[r2SCAN+rVV10//rev-vdW-DF2] reaction Mo((CH3)3CN)2* + O* → Mo(CH3C(CH2)(CH3)N)((CH3)3CN)* + OH* on Mo(111) (remark: this method puts whole depositions too far uphill): reaction energy (each species adsorbed separately) = 0.54 eV
[rev-vdW-DF2//r2SCAN+rVV10] amorphous Si3N4 with 4.3 NH2 and 4.3 NH per nm², reaction MoOF4 → MoOF3* + F* at a full inhibitor layer of acetylacetone (enol) (bound by Hacac + NH2* → C5H7O2* + NH3; 3.4 per nm²), less one molecule per cell,, 1.16 nm² cell (remark: not checked against measurements; its edge-sharing tetrahedra may be unusually reactive; one patch of a glass that a learned potential made; other bonds change too; the slab has a lower form): reaction energy (from the separated reactants to the adsorbed products) = -1.10 eV